Q: What does DFT-r2SCAN give for WGe2 [I4/mmm] (+0.75% uniaxial strain along [100]) (remark: without LO-TO splitting)?
A: The highest phonon wavenumber at q = 0 (without LO–TO splitting) is 272 cm^-1.